formula & space group & method & remark & mixing energy relative to CaRhZn$_{2}$ and CaIrZn$_{2}$ in the Cmcm structure [meV atom⁻¹] \\
\hline
Ca$_{2}$IrRhZn$_{4}$ & Amm2, no. 38 & PET-OMat-S (machine-learned potential) & doubtful: the cell and its end members may not have kept one structure & -1.105 \\